First-principles data

r2SCAN meta-GGA predicts that BaBe₂N₂ (I4/mcm, #140) has a density of 4.53 g/cm³, an energy above competing phases of -109 meV/atom and a cohesive energy of 4.99 eV/atom.
r2SCAN+U gives Cs₃F₁₁K₂Ni₃ (P4mm, #99) a density of 4.63 g/cm³ and an energy above competing phases of 22 meV/atom.
r2SCAN+D4 gives AsCl₅F₃Sb (Cm, #8) a density of 2.82 g/cm³.
r2SCAN+U predicts that ClF₂Mn (P4/mbm, #127) has a density of 3.09 g/cm³, an energy above competing phases of 71 meV/atom and a states at Fermi level of 0.15 per eV per atom.
r2SCAN meta-GGA predicts that ClHOZn (P2₁, #4) has a density of 3.11 g/cm³ and a cohesive energy of 3.30 eV/atom.
r2SCAN+rVV10 gives CNb₂S MAX phase a density of 6.96 g/cm³, an energy above competing phases of 1 meV/atom, a cohesive energy of 7.06 eV/atom and a states at Fermi level of 0.42 per eV per atom.
r2SCAN meta-GGA gives C₄LaMo₄ (I4/m, #87) a density of 7.94 g/cm³, an energy above competing phases of -38 meV/atom, a cohesive energy of 6.57 eV/atom and a states at Fermi level of 0.52 per eV per atom.
r2SCAN meta-GGA gives CdF₆LuRb (P6̄, #174) a density of 6.74 g/cm³, an energy above competing phases of 73 meV/atom and a cohesive energy of 4.67 eV/atom.